Calculations on hexagonal B6CrHf2(10-10) surface (#191) (13.8 Å film) with DFT-HSE06 (remark: doubtful) yield a workfunction of 4.4 eV.
Calculations on tetragonal CoSi2WZr(100) surface (#119) (3.7 Å film) with BEEF-vdW yield a workfunction of 4.5 eV.
Calculations on cubic GaPdRuZn(110) surface (#216) (8.5 Å film) with DFT-HSE06 yield a workfunction of 4.6 eV.
Calculations on tetragonal PPdSr(100) surface (#109) (6.3 Å film) with DFT-PBEsol yield a workfunction of 3.6 eV.
Calculations on a (11-20) film of NSnTi2 (about 8 Å thick (on the ordered crystal's own axes)) with SOGGA yield a workfunction of 3.6 eV.
Calculations on rhombohedral InNTi2(11-20) surface (#166) (7.7 Å film) with DFT-PBEsol yield a workfunction of 3.7 eV.
Calculations on tetragonal MoTa4(100) surface (#87) (10.9 Å film) with r2SCAN+D3(BJ) yield a workfunction of 4.0 eV.
With HSEsol, we obtain for a (110) film of IrMo (about 10 Å thick ({100} on the underlying cubic axes), with Rh for the outermost Ir) a workfunction of 4.4 eV.
With DFT-PBEsol, we obtain for a (110) film of Co2ScTi (about 8 Å thick, with Y for the outermost Sc) a workfunction of 3.5 eV.
With TASK, we obtain for rhombohedral Cu3Sr(11-20) surface (#166) (4.2 Å film) a workfunction of 3.2 eV.
With DFT-HSE06, we obtain for tetragonal AgAuIn4(101) surface (#123) (15.1 Å film) a workfunction of 4.0 eV.
With DFT-HSE06, we obtain for tetragonal CuMoTi(100) surface (#129) (4.7 Å film) a workfunction of 3.8 eV.
With HSE06+D3(BJ), we obtain for a sheet of CuZnBi (Cmcm) (1 layer) (remark: doubtful) a workfunction of 4.0 eV.
With DFT-HSE06, we obtain for the (010) surface of In3BiTe (P21/m) (7.1 Å film) (remark: doubtful) a workfunction of 3.8 eV.
Calculations on orthorhombic Co2Ni4Pt(010) surface (#44) (5.2 Å film) with DFT-r2SCAN yield a workfunction of 4.8 eV.
Calculations on a (100) film of GePtSi2Zr2 (about 8 Å thick (on the ordered crystal's own axes)) with HSE12 (remark: doubtful: this k-mesh is coarse for a metal) yield a workfunction of 4.1 eV.
Calculations on rhombohedral AgCu4Pt2(11-20) surface (#160) (5.4 Å film) with DFT-HSE06 yield a workfunction of 4.5 eV.
Calculations on orthorhombic GaPd2Y(001) surface (#62) (8.3 Å film) with optPBE-vdW yield a workfunction of 3.9 eV.
Calculations on the (111) surface of Ti6Sn2O (Fm-3m) (19.1 Å film) with DFT (LDA) yield a workfunction of 4.1 eV.
Calculations on hexagonal NV2Zn(10-10) surface (#194) (5.0 Å film) with r2SCAN+rVV10 yield a workfunction of 4.1 eV.
Calculations on monoclinic AgCoLa2(010) surface (#11) (11.1 Å film) with DFT-HSE06 yield a workfunction of 2.6 eV.
Calculations on trigonal C2P2TiV3(11-20) surface (#156) (6.1 Å film) with DFT-HSE06 yield a workfunction of 4.5 eV.
With DFT-r2SCAN, we obtain for the (11-20) surface of TiNbMo4Ru2 (R-3m) (8.8 Å film) a workfunction of 4.6 eV.
With r2SCAN+SOC, we obtain for the (110) surface of HfTiAg2 (P4mm) (7.1 Å film) a workfunction of 4.3 eV.
Calculations on a sheet of trigonal CSeTa2Te (#156) (1 layer) with rev-vdW-DF2 (remark: doubtful) yield a workfunction of 5.2 eV.
With DFT-HSE06, we obtain for the (110) surface of RuRhPt2Al4 (P4mm) (10.9 Å film) a workfunction of 4.8 eV.
With HSE03, we obtain for tetragonal CoNi2W(100) surface (#139) (3.5 Å film) (remark: doubtful: the cells may be in different spin or electronic states, so their differences needn't come from the stated change) a workfunction of 4.8 eV.
With r2SCAN+rVV10, we obtain for cubic Ni3Rh(111) surface (#221) (4.1 Å film) a workfunction of 5.1 eV.
Calculations on rock salt NdP(001) surface (5.8 Å film) with DFT-PBEsol (remark: doubtful) yield a workfunction of 3.6 eV.
Calculations on tetragonal Au2Cu2SbSn(100) surface (#107) (4.2 Å film) with DFT-PBEsol yield a workfunction of 4.1 eV.
Calculations on orthorhombic AgBiIn(100) surface (#71) (8.3 Å film) with DFT (LDA) yield a workfunction of 4.2 eV.
Calculations on orthorhombic Au2Ca7Pd2(010) surface (#44) (7.6 Å film) with GAM yield a workfunction of 3.0 eV.